First-principles data

Formula, Case, Method, Remark, Mo 3d5/2 core-level binding energy relative to E_F (calibrated against one experimental peak) [eV], ΔBE(Mo 3d5/2) vs. the substrate peak [eV], "Mo 3d5/2 CLS in the initial-state approximation, relative to the substrate peak [eV]", Relaxation contribution to the Mo 3d5/2 chemical shift with respect to the substrate peak [eV]
adsorbate-free Mo(110), "surface Mo atom (bonded to H and 10 Mo, and to C and Pt of the adsorbate; 0.1 Å above the adsorbate-free surface's top heavy atom) beside intact adsorbed Pt(MeCp)Me3, adsorbed at a surface density of 0.89 × 10¹⁴ per cm²", r2SCAN ΔSCF on r2SCAN+rVV10 geometries, "its lab check passed, but had no case like this; partly dissociated, with a bond stretched by over 18%", 227.93, 0.03, 0.16, -0.13